vdW-DF-cx gives Cs2Rb2Cd4Sb3As (I4mm) (remark: doubtful: it includes the strain energy of another functional's geometry) a mixing energy relative to CsRbCd₂Sb₂ and CsRbCd₂As₂ in the P4mm structure of 8.502 meV/atom.